- cubic diamond (carbon), substitutional Ag dopant, charge 0, spin 3/2, about Td symmetry, nucleus: Ag with 12 C at 1.90 to 2.58 Å, part of the defect and with the most spin: PBEsol on HSE06 geometries (remark: transition-metal guests' couplings missed their lab check; the orbital term is left out, and may be large) b(¹⁰⁷Ag) (A∥ = a + 2b) 0.00 MHz